Calculated properties

With r2SCAN+rVV10, we obtain for SrScBi in I4/mmm a density of states at the Fermi energy of 0.66 per eV per atom. With r²SCAN, we obtain for BaTiRuO6 in P312 a valence-band separation E_v1 − E_v2 within the VBM spin channel of 0.24 eV. Calculations on BaCoPuO5 in C2/c with r2SCAN+U yield a conduction-band density-of-states effective mass of 3.5 m0, an effective density of states for electrons at T = 300 K of 1.7e+20 cm⁻³, an energy of the next same-spin conduction band above the lowest conduction band of 0.07 eV, an E_CBM(opposite spin) − E_CBM of 0.69 eV, a hole eff. mass of 8.2 m0 and a valence-band density-of-states effective mass of 7.6 m0. With r2SCAN shifted to the HSE06 gap, we obtain for AgBS2 in P21 a static refractive index n(0) of 2.43, an ion-clamped dielectric constant of 5.89, a n(589 nm) of 2.61, a Δn(λ → ∞) of 0.287, a birefringence (λ = 589 nm) of 0.369 and a direct absorption onset at α = 1 μm⁻¹ of 2.70 eV. With r2SCAN+U, we obtain for Co(PO4)(OH) in P-1 a valence-band separation E_v1 − E_v2 within the VBM spin channel of 0.00 eV. Calculations on Ta2Mo in Cmcm with r²SCAN yield a Ta 5d partial density of states at the Fermi level per eV per Ta atom of 0.66 and a Mo 4d partial density of states at the Fermi level per eV per Mo atom of 0.58. With r²SCAN, we obtain for TaNb6W5 in Immm a Ta 5d partial density of states at the Fermi level per eV per Ta atom of 1.19, a Nb 4d partial density of states at the Fermi level per eV per Nb atom of 0.65 and a W 5d partial density of states at the Fermi level per eV per W atom of 0.65. Calculations on V3Mo3Si2 in R32 with r²SCAN yield a shear elastic modulus of 139 GPa, an elastic modulus (E) of 350 GPa, a Poisson's coefficient ν of 0.26, a calculated density of 7.58 g cm⁻³, a bulk modulus −V(∂P/∂V) of 240 GPa and a universal anisotropic index of 0.04. With r²SCAN, we obtain for Ti3NbGe2C2 in P3m1 a B_0 of 176 GPa. With r²SCAN, we obtain for Ca5RhPd4 in P4/mmm a free-carrier plasma energy without interband screening of 4.40 eV, a lowest principal unscreened plasma frequency of 3.84 eV, an energy of the lowest plasmon mode of 9.84 eV, a −ε_1/ε_2 at 633 nm of 1.0, an α_s (opaque sample) of 32 % and a luminous transmittance of a 10 nm thick film of 44 %. With r²SCAN, we obtain for Fe2RhIr in P4/mmm a dip position in the reflection spectrum of 740 nm and a reflectance at the local minimum of the reflection spectrum of 59 %. Calculations on MgTi3N in Cmcm with r²SCAN yield a density of states at the Fermi energy of 0.58 per eV per atom. Calculations on Cs2GeTe2S in C2/m with r2SCAN+rVV10 yield a cesium 5p occupation number per atom of 6.0, a centre of gravity of the occupied Cs 5p states with respect to the top of the valence band of -8.17 eV, a germanium 4s occupation number per atom of 1.3, a centre of gravity of the occupied Ge 4s states with respect to the top of the valence band of -9.27 eV, a germanium 4p occupation number per atom of 2.3 and a tellurium 5s occupation number per atom of 1.8. With r²SCAN, we obtain for SrZnIn2 in Cmcm an Im ε_inter at ħω = 0.5 eV of 27, an Im ε_inter at ħω = 0.75 eV of 23, an Im ε_inter at ħω = 1 eV of 23, an Im ε_inter at ħω = 1.25 eV of 25, an Im ε_inter at ħω = 1.5 eV of 24 and an Im ε_inter at ħω = 2 eV of 17. Calculations on Pr2Cu2Cd in C2/m with r²SCAN yield a ΔE_f of -0.26 eV per atom. Calculations on Sc8CTe3S3 in R-3m with r²SCAN yield a plasma frequency ω_p of 2.37 eV, a √⟨v_F²⟩ of 3.29 ×10⁵ m/s, a ρλ of 30.6 ×10⁻¹⁶ Ω m², a smallest intraband plasma frequency of 1.44 eV, a maximum plasma energy ħω_p of 2.71 eV and a resistivity–mean free path product along the best axis of 23.7 ×10⁻¹⁶ Ω m². With r2SCAN+U, we obtain for PbNiPuO6 in P-31c a lead 6s occupation number per atom of 1.0, a centre of gravity of the occupied Pb 6s states with respect to the top of the valence band of -7.39 eV, a lead 6p occupation number per atom of 0.8, a centre of gravity of the occupied Pb 6p states with respect to the top of the valence band of -4.16 eV, a nickel 3d occupation number per atom of 8.2 and a centre of gravity of the occupied Ni 3d states with respect to the top of the valence band of -2.83 eV. Calculations on ZrTiMoPd in F-43m with r²SCAN yield a plasma frequency ω_p of 3.38 eV, a √⟨v_F²⟩ of 4.21 ×10⁵ m/s and a ρλ of 18.9 ×10⁻¹⁶ Ω m². Calculations on C5H6N2O2S in P-1 with r2SCAN+rVV10 shifted to the HSE06 gap yield a direct absorption onset at α = 1 μm⁻¹ of 3.87 eV, a calculated E_onset − E_g of 0.28 eV, a direct absorption onset at α = 10 μm⁻¹ of 4.41 eV, an absorption coefficient at 589 nm from direct transitions of 0.00 per μm and an ideal solar cell efficiency for a 0.5 μm thick absorber with direct absorption only of 0.2 %. Calculations on YAu2Sb in R3m with r²SCAN yield a distance between nearest gold atoms of 2.80 Å, a distance between the nearest gold and antimony atoms of 2.84 Å and a distance between the nearest yttrium and gold atoms of 2.93 Å. With r²SCAN, we obtain for RaGd2PdO5 in P4/mbm a valence-band separation E_v1 − E_v2 within the VBM spin channel of 0.00 eV. Calculations on SrCu2ZnGa in Imm2 with r²SCAN yield an elastic tensor component C11 of 103 GPa, an elastic tensor component C12 of 34.3 GPa, an elastic tensor component C13 of 66.0 GPa, an elastic tensor component C22 of 109 GPa, an elastic tensor component C23 of 52.7 GPa and an elastic tensor component C33 of 86.4 GPa. With r²SCAN, we obtain for Sc3Zr3MnTe2 in P-62m a magnitude of e²qQ/h at the Zr site of 31.0 MHz, a highest-frequency Zr NQR line of 8.97 MHz, a V_zz(Mn) of 4.79 ×10²¹ V/m², a manganese electric field gradient (EFG) asymmetry parameter of 0.61, a magnitude of e²qQ/h at the Mn site of 38.2 MHz and a highest-frequency Mn NQR line of 10.8 MHz. With r²SCAN, we obtain for Sc6As5Te in C2/m an Im ε_inter at ħω = 3 eV of 12 and an Im ε_inter at ħω = 5 eV of 8.5.